Calculated properties

Q: What does GGA-PBEsol give for CuAl2Se3I (Cm) (remark: doubtful)?
A: The hole effective mass mh* harmonically averaged over directions is 0.903 mₑ.

Task: estimate the r²SCAN result for Al on the Sn site in ordered AgSn0.5Si0.5Te2 (Fmm2) (1/4 substitution).
Answer: lattice parameter along the a axis 8.493 angstrom, unit-cell edge length b 9.954 angstrom, lattice parameter c 11.96 angstrom, avg. dopant–NN distance (4 neighbors) 2.713 angstrom and lattice volume change on a per-atom basis -1.278 %